DFT results

RPBE ΔSCF on r2SCAN+rVV10 geometries predicts that an O atom (bonded to C; O-C 1.15 Å) of intact adsorbed tricarbonyl(1,3-cyclohexadiene)ruthenium on clean Cu(111) (adsorbate coverage of 1.14 per nm²) (remark: not checked against measurements; at best metastable, as a reacted form is lower) has a core-level O 1s binding-energy shift (relative to O bonded to C in gaseous Ru(chd)(CO)3, after adding the adsorbate-free surface's work function) of -1.40 eV. scalar-relativistic PBE0 predicts that the S + S system (two neutral atoms in free space) (pair energy minus the sum of the isolated-atom energies, lowest state found) (remark: not checked against measurements) has an E_int at R = 1.6 Å of -2.440 eV and an E_int at R = 1.8 Å of -4.492 eV.